Simulation summary

[r²SCAN] Co3CuGe4La2 [P-4m2]: magnetic moment per atom = 0.0 μ_B/atom
[r2SCAN0] rock-salt BeO: magnetic moment per atom = 0.0 μ_B/atom